crystal, system, method, remark, ΔBE(Hf 4f7/2) vs. the substrate peak [eV], initial-state term of ΔE_B(Hf 4f7/2) relative to the substrate line [eV], screening component of the substrate-referenced hafnium 4f7/2 binding-energy shift [eV]
hydroxylated m-HfO₂(1̄11) with terminal and bridging OH coverages of 2.3 and 2.3 nm⁻², "surface Hf atom (bonded to 6 O, and to N of the adsorbate; 1.8 Å below the adsorbate-free surface's top heavy atom) beside intact adsorbed benzotriazole, at a coverage of 0.76/nm²", r²SCAN ΔSCF on r²SCAN+rVV10 geometries, "its lab check passed, but had no case like this; less sure for a transition metal in a compound", 0.11, 0.09, 0.02